Compound & Symmetry & System & Functional & Remark & Conduction-band effective mass [m0] \\
\hline
YSc$_{2}$InN$_{4}$ (yttrium scandium indium nitride) & Cm, no. 8 & +1% uniaxial deformation along [100] & DFT-PBEsol & doubtful & 0.41 \\
La2NiSiO6 & P-1 & - & DFT-PBE & doubtful & 2.31 \\
BaBPF$_{10}$ & P-62m, no. 189 & ε$_{biax}$ = +1.5% in the (0001) plane & DFT-PBEsol & doubtful: the differences between the cells may be largely numerical noise or rounding & 0.71 \\
ordered In$_{0.75}$Al$_{0.25}$P$_{0.5}$As$_{0.5}$ & R3m, no. 160 & +0.75% uniaxial deformation along [1-100] & DFT-PBE & doubtful: the gap is so narrow that the bands may be inverted & 0.03 \\